DFT results

Boltzmann equation in r2SCAN+U gives MnWO4 in P2/c (temperature: 300) a r2SCAN+U average phonon linewidth-to-frequency ratio at 300 K of 1.9 % and a relative contribution of phonon coherences to the lattice thermal conductivity at 300 K (BTE, r2SCAN+U) of 5.43 %.